{"compound": "amorphous InGaZnO4 with 6.9 OH per nm²", "system": "band of the Ga-O stretch of OH bonded to Ga and In (one mode per cell) at the reacting site before the step O-GaMe2* + H2O → O-GaMe(OH)* + CH4 (earlier: GaMe3 binds at O-H and loses Me as CH4), 1.2 nm² cell", "method": "rev-vdW-DF2", "remark": "not checked against measurements; one small patch, and a learned potential made the glass; less sure, as it couples to atoms that were held", "infrared intensity (per cell, field normal to the surface) [km/mol]": 1.8}
{"compound": "InAs (F-43m) with Ca replacing 3.12% of the In atoms (5.6×10²⁰ cm⁻³)", "system": "periodic doping, neutral charge state, lattice vectors held at pristine r2SCAN+rVV10 values, SOC off", "method": "HSE06 on r²SCAN geometries", "remark": "this method missed its lab check", "computed change in the band gap (undoped host with as many holes in jellium) [eV]": -0.008, "rise of the absorption edge (undoped host with as many holes in jellium) [eV]": 0.382, "optical effective mass (undoped host with as many holes in jellium) [m_e]": 0.449, "unscreened plasma energy (undoped host with as many holes in jellium) [eV]": 1.31}
{"compound": "m-HfO2 (-111) slab in vacuum (P21/c, 6 cation layers)", "system": "unpassivated, 1 Al on Hf sites plus 1 interstitial H per 44 Å² surface cell, dopants in the subsurface cation layer", "method": "r²SCAN+rVV10", "remark": "not checked against measurements", "mean change on doping in the bond vectors of cation layer 1 (counted from the face near the dopants) [Å]": 0.12, "mean change on doping in the bond vectors of cation layer 2 (counted from the face near the dopants) [Å]": 0.22, "mean change on doping in the bond vectors of cation layer 3 (counted from the face near the dopants) [Å]": 0.06, "mean change on doping in the bond vectors of cation layer 4 (counted from the face near the dopants) [Å]": 0.03, "mean change on doping in the bond vectors of cation layer 5 (counted from the face near the dopants) [Å]": 0.01, "mean change on doping in the bond vectors of cation layer 6 (counted from the face near the dopants) [Å]": 0.01}
{"compound": "Ga–As bond oxidation in GaCl2(H2O)-AsH2 (GaAs cluster model) by aqueous Br2", "system": "microsolvated by 3 additional H2O, c(etchant) = 1 mol/L, oxidation in multiple steps", "method": "ωB97M-V/SMD//B3LYP-D4", "remark": "this method missed its lab check; the metal has fewer neighbors than in many solids, so may react far more easily than its film; the metal may hold too few waters; ωB97M-V's barriers on metals are below measured ones", "gas-phase electronic part of the Gibbs energy barrier at 25 °C [kJ/mol]": -116.8, "continuum solvation part of the Gibbs energy barrier at 25 °C [kJ/mol]": 70.3, "zero-point part of the Gibbs energy barrier at 25 °C [kJ/mol]": 2.6, "thermal enthalpy part of the Gibbs energy barrier at 25 °C [kJ/mol]": 1.4, "entropic (-TΔS) part of the Gibbs energy barrier at 25 °C [kJ/mol]": 52.0}
{"compound": "wurtzite GaN", "space_group": "P63mc", "system": "Li on Ga's site next to Si on Ga's site, charge +1, spin 1, about C1 symmetry, nucleus: Ga with 4 N at 1.93 to 1.95 Å, 1.95 Å from the atom with the most spin", "method": "PBEsol on HSE06 geometries", "quadrupole coupling eQVzz/h of ⁶⁹Ga [MHz]": 9.72, "net spin on the atom (in its Voronoi cell) [electrons]": -0.001}
{"compound": "bare TiSi2 (001) substrate (C54 phase)", "system": "surface Ti atom (bonded to 8 Si, and to Si of the adsorbate; level with the adsorbate-free surface's top heavy atom; one of 2 alike) beside reacted SiCl2 (split into Si (on Si and Ti) and 2 × Cl (on Ti)), at a coverage of 0.64/nm²", "method": "PBEsol ΔSCF on r²SCAN+rVV10 geometries", "remark": "its lab check passed, but had no case like this; the thin slab distorts; the surface is metastable, as it has a lower form; its calibration, in a metal, may not carry over; other products may be lower", "core-level Ti 2p3/2 binding energy (from the Fermi level, calibrated to one measured line) [eV]": 453.86}
{"compound": "wurtzite AlN", "system": "Os dopant on an Al site (Os_Al), net spin moment: 0 μB for charge +1, 1 μB for charge 0", "method": "DFT-HSE06", "remark": "such energies were too low in their lab check", "vertical emission energy if radiative (electron capture at charge +1) [eV]": 1.64, "vertical photoionization energy (electron release from charge 0) [eV]": 3.20, "vertical emission energy if radiative (hole capture at charge 0) [eV]": 2.40, "vertical photoionization energy (hole release from charge +1) [eV]": 3.96}
{"compound": "near-interface oxygen vacancy in a-HfO2/a-SiO2, structural model 2", "system": "0.3 Å deep in a-HfO2, measured from interface 1", "method": "HISS", "remark": "one site in one model; a lower structure may be missing; the same calculation in HSE06 missed its lab check", "transition level above valence band of amorphous HfO2 (+2/0) [eV]": 4.10}
{"compound": "unsupported (101) nanosheet comprising 6 cationic layers of t-Hf0.5Zr0.5O2 (P42/nmc)", "system": "indexed on a 3.6 × 3.6 × 5.2 Å cell, Hf and Zr in alternate planes, with 2 H2O taken up on each face, doped with 2 La for Hf and 1 O vacancy per 45 Å² cell, dopants in the second cation layer at the face with the higher vacuum level before doping", "method": "r²SCAN+rVV10", "remark": "not checked against measurements; sensitive to the arrangement of H; the k-mesh can miss a band edge", "ionisation energy (face with the higher vacuum level before doping) [eV]": 6.84, "ionisation energy (face with the lower vacuum level before doping) [eV]": 5.94, "electron affinity (face with the higher vacuum level before doping) [eV]": 3.23, "electron affinity (face with the lower vacuum level before doping) [eV]": 2.32, "computed band gap (counting any surface states) [eV]": 3.62}
{"compound": "MFM capacitor at 0 V (ferroelectric: Pca21 Hf0.5Zr0.5O2 (111), both electrodes: Rh (111))", "system": "6 cation planes thick, ordered alloy, fcc Rh strained to fit the film, abrupt single-domain model, polarization counted from cubic fluorite, with 1/2 N added for each outermost cation at its top interface, polarized toward the top interface", "method": "RPBE on r²SCAN+rVV10 geometries", "remark": "not checked against measurements; includes any change in the interface's reconstruction", "energy change from the stoichiometric interface (relative to N2 at 0 K, uncorrected) [eV per N added]": 0.33}
{"compound": "polar orthorhombic HfO2", "space_group": "Pca21", "system": "Mg dopant on a Hf site (Mg_Hf), net spin moment: 1 μB for charge -1, 0 μB for charge -2", "method": "DFT-HSE06", "remark": "one charge is never the lowest (negative U); from an extrapolated curve; such values missed their lab check", "relaxation energy (charge -1, from the geometry of charge -2) [eV]": 1.21, "Huang Rhys factor (charge -1, from the geometry of charge -2)": 35}
{"compound": "a free-standing (001) film of 8 cation layers cut from polar orthorhombic (Pca21) Hf0.5Zr0.5O2", "system": "polar axis c, Hf and Zr in alternate planes, in-plane lattice relaxed, with areas as cut, bare, faces named by its polarization as cut", "method": "r²SCAN+rVV10", "remark": "not checked against measurements; the film left that phase as it relaxed, and what it became depends on the search", "mean bond length of O bound to 3 cations (at the polarization's negative face) [Å]": 2.07, "mean Bader charge of O bound to 3 cations (at the polarization's negative face) [e]": -1.30}
{"compound": "gaseous Hf(OMe)4(PH3)", "system": "name: tetramethoxo(phosphine)hafnium", "method": "G0W0@ωB97X-D3(BJ)//ωB97X-D3(BJ)", "remark": "not checked against measurements", "binding energy of occupied level 13 (counted from the highest, with levels of like energy grouped) [eV]": 15.4, "binding energy of occupied level 14 (counted from the highest, with levels of like energy grouped) [eV]": 21.4, "binding energy of occupied level 15 (counted from the highest, with levels of like energy grouped) [eV]": 21.5, "binding energy of occupied level 16 (counted from the highest, with levels of like energy grouped) [eV]": 29.6}
{"compound": "wurtzite ZnO", "space_group": "P63mc", "system": "Cu–Sn complex (Cu_Zn–Sn_Zn), charge +2, spin 1/2, about C1 symmetry, nucleus: Cu with 4 O at 1.89 to 2.30 Å, part of the defect and with the most spin", "method": "r²SCAN on HSE06 geometries", "remark": "transition-metal guests' couplings missed their lab check; much of the isotropic part may be the PAW potential's error; the orbital term is left out, and may be large", "isotropic ⁶³Cu hyperfine coupling a [MHz]": -232}
{"compound": "bare β-Ga2O3(010)", "system": "O atom (bonded to H and C; donating an H bond to O) of intact adsorbed acetic acid, coverage 0.73 per nm²", "method": "r²SCAN on r²SCAN+rVV10 geometries", "remark": "the surface is metastable, as it has a lower form; at best metastable, as a reacted form is lower; a bond of the surface opens", "Bader charge of O (ground state) [e]": -1.27, "Bader charge of O (with the core hole, counting its charge) [e]": -0.73, "adsorbate's gain of Bader electrons with the core hole (which overstates the charge transfer)": 0.30}
{"compound": "Ge(111) with one H atom bonded to every first-layer Ge atom", "system": "reaction Ge-H* + WF6 → Ge-WF5* + HF (ligand exchange on a hydrogen-ended surface), 1.25 nm² simulation cell", "method": "HSE06-D3(BJ)//r²SCAN+rVV10", "remark": "not checked against measurements; its electronic state is in doubt", "activation barrier (from the adsorbed state) [eV]": 1.64, "overall barrier (largest rise from any state to a later one, desorption included) [eV]": 1.64}